First-principles data

At the PET-OMat-S (machine-learned potential) level, Bi2TaNb3Ge4Sb2 (space group No. 107) shows a vt (polycrystal) of 2.649 km/s and a θD from elastic constants of 322.0 K. According to PBEsol, a neutral aluminum-on-gallium antisite defect (site 1 of 2) in InGa5Al2N8 (space group No. 119) (32-atom cell, chemical potentials of the pure elements) has a defect formation enthalpy ΔHf of -1.7 eV. According to PBEsol, a (100)-oriented Sc4AlN5 surface (space group No. 12) (9.0-Å-thick slab) has a surface energy γ of 3.6 J m-2. According to PBEsol, a (001)-oriented FeSi-type ruthenium monosilicide surface (space group No. 198) (4.7-Å-thick slab) has a workfunction of 4.7 eV. According to PBEsol, the (010) surface of W2Si3Ge (space group Amm2) (4.6 Å film) has a mean nearest-neighbour distance of 2.554 angstrom, a slab thickness d between the centres of the outermost atoms of 3.089 angstrom and a closest atom–atom distance of 2.528 angstrom. At the PBE level, In3Al2PAs4 (space group Cm) shows a lowest optical phonon frequency at Γ (imaginary shown as negative) of 49.85 cm⁻¹. According to r²SCAN, hafnium substituting for potassium in KCu4Se3 (space group No. 123) (1/4 substitution) has a lattice parameter along the a axis of 3.880 angstrom, an average of the 8 shortest interatomic distances from the doping site of 3.030 angstrom and a relative change in volume per atom of -6.676 %. At the GLLB-SC level, a sheet of HfZrS4 (space group No. 10) (1L nanosheet) shows a hole conductivity effective mass (directional harmonic mean) of 0.305 m0. At the PBEsol level, a (100)-oriented Ba2CaB2O6 surface (space group No. 12) (4.2-Å-thick slab) shows a theoretical energy gap of 2.3 eV. At the PET-MAD-S 1.6 (machine-learned potential) level, a sheet of TiSnSe2S2 shows an E_form of -0.9 eV/atom. At the r²SCAN level, a neutral Si vacancy (site 5 of 6) in CSi3 (space group P3m1) (under -0.5% of biaxial strain in the (0001) plane, 32-atom cell, Si-rich) (remark: doubtful: it includes the strain energy of another functional's geometry) shows a defect formation enthalpy ΔHf of 0.2 eV. At the PBE level, Hf2Nb4B4C (space group No. 5) shows an average DOS within approximately ±0.4 eV of the Fermi level of 0.357 states/eV per atom and a mixing energy relative to Hf2Nb4C5 and Hf2Nb4B5 in the C2 structure of -15.50 meV atom⁻¹.